a-SiO2 surface at a coverage of 4.1 OH/nm², band of the antisymmetric deformation of CH3 bonded to Si (6 modes per cell) at the reacting site after the step O-H* + SiMe3(OEt) → O-SiMe3* + EtOH, 1.5 nm² cell
functional: r²SCAN+rVV10
remark: such values missed their lab check in r2SCAN+rVV10; one small patch, and a learned potential made the glass; the product may have lower forms
harmonic freq. (intensity-weighted avg.): 1449 cm⁻¹
harmonic wavenumber after deuteration (H → D): 1045 cm⁻¹